{"compound": "ordered Mg0.5Zn0.5Te(010) slab", "space_group": "Pna21", "system": "d_slab = 13.3 Å", "method": "GGA-PBEsol", "ionization potential [eV]": 5.56}
{"compound": "orthorhombic lanthanum yttrium oxide(001) slab", "system": "d_slab = 11.7 Å", "method": "HSE06", "average distance from each atom to its closest neighbor [Å]": 2.243, "z_max − z_min of the slab's atomic positions [Å]": 10.32, "min. internuclear distance [Å]": 2.128}
{"compound": "Mn3Rb2S4", "space_group": "C2/m", "system": "Rb_i^0 defect, supercell size: 36 atoms", "method": "r²SCANh", "remark": "not the ground state", "calculated widest band gap in the vicinity of the Fermi level [eV]": 1.614, "net spin magnetic moment per cell [μ_B]": 59, "maximum site-projected spin moment [μ_B]": 4.354}
{"compound": "bismuth-I", "system": "Ge_Bi defect, 1 of 32 replaced", "method": "SevenNet-l3i5 (machine-learned potential)", "substitutional energy [eV]": 0.47}
{"compound": "Rh4Sn3Sr2Zn", "space_group": "P-4m2", "system": "Vac_Sn^0 defect (4-fold site), supercell size: 30 atoms", "method": "r²SCAN", "average DOS within approximately ±0.4 eV of the Fermi level [states/eV per atom]": 0.430}
{"compound": "tungsten monoboride", "space_group": "C2/c", "system": "Cl_B defect, 1 of 14 replaced", "method": "r²SCAN+SOC", "average DOS within approximately ±0.4 eV of the Fermi level [states/eV per atom]": 0.354}
{"compound": "YSc4AlN6", "space_group": "Pm", "system": "neutral N vacancy (next to 1 Al and 5 Sc), 24-atom cell, from the pure elements", "method": "vdW-DF3-opt1", "remark": "doubtful: it includes the strain energy of another functional's geometry", "defect formation enthalpy ΔHf [eV]": 3.76}
{"compound": "BaHf4S8", "space_group": "R-3m", "system": "Hf_i^0 defect, supercell size: 26 atoms", "method": "v2-sregTM", "average DOS within approximately ±0.4 eV of the Fermi level [states/eV per atom]": 0.363}
{"compound": "Hf2Pt3(001) slab", "space_group": "I4/mmm", "system": "d_slab = 21.8 Å", "method": "HSE06", "average DOS within approximately ±0.2 eV of the Fermi level [states/eV per atom]": 0.531}
{"compound": "Al2Ru3Ti", "space_group": "Cmmm", "method": "r²SCAN+rVV10", "V/N [Å³/atom]": 13.5}
{"compound": "copper indium sulfide", "system": "thin (010)-oriented layer, around 8 Å in thickness, indices relative to the ordered structure's axes", "method": "MGGAC", "ionization potential [eV]": 5.37}
{"compound": "CaFe2Si2", "space_group": "I4/mmm", "method": "HSE12s", "total magnetic moment per atom [μ_B/atom]": 1.13}
{"compound": "PtCoO2", "space_group": "R-3m", "method": "TM", "average DOS within approximately ±0.4 eV of the Fermi level [states/eV per atom]": 0.230}
{"compound": "ordered Rb0.8K0.2H(11-20) slab", "space_group": "R-3m", "system": "d_slab = 4.1 Å", "method": "GGA-PBEsol", "electron affinity χ [eV]": 0.93}
{"compound": "As2GaIn7P6", "space_group": "P3m1", "system": "Sn_In defect (site 7 of 7), 1 of 21 replaced", "method": "HSE06", "calculated widest band gap in the vicinity of the Fermi level [eV]": 0.292, "calculated HOMO-LUMO gap [eV]": 0.000}
{"compound": "NiCuAl3", "space_group": "P3m1", "system": "neutral Ni vacancy, 30-atom cell", "method": "vdW-DF-C09", "average DOS within approximately ±0.4 eV of the Fermi level [states/eV per atom]": 0.216}
{"compound": "CaPtSn", "space_group": "P-62m", "system": "(10-10) surface, 6.4 Å film", "method": "AM05", "calculated E_gap [eV]": 0.00}
{"compound": "S4Se2Sn3", "space_group": "P3m1", "system": "Sb_Se defect (site 1 of 2), 1 of 14 replaced", "method": "r²SCAN+D3(BJ)-ATM", "net spin magnetic moment per cell [μ_B]": 1, "maximum site-projected spin moment [μ_B]": 0.247}
{"compound": "Au2BaMg2", "space_group": "I4/mmm", "system": "Vac_Au^0 defect, relative to the pure elements, supercell of 25 atoms", "method": "PET-MAD-S 1.6 (machine-learned potential)", "defect formation enthalpy ΔHf [eV]": 1.87}
{"compound": "LiNaO4Se(100) slab", "space_group": "I-4", "system": "d_slab = 13.2 Å", "method": "HSE06", "calculated smallest valence-to-conduction band gap at the same k-point [eV]": 5.844}
{"compound": "hexagonal niobium disilicide(11-20) slab", "system": "d_slab = 6.4 Å", "method": "LDA", "WF [eV]": 4.28, "experiment": "NbSi2 (P6222): work function = 4.18 eV (298 K)"}
{"compound": "AlLa2Si", "space_group": "Amm2", "method": "HSE06", "remark": "doubtful: it includes the strain energy of another functional's geometry", "E_f [eV/atom]": -0.69}
{"compound": "Hf2Ni2Si3Zr", "space_group": "C2/m", "method": "r²SCAN", "average DOS within approximately ±0.4 eV of the Fermi level [states/eV per atom]": 0.487}
{"compound": "Ca2GaPt7Si3", "space_group": "I-4m2", "method": "r²SCAN-L", "average DOS within approximately ±0.4 eV of the Fermi level [states/eV per atom]": 0.289}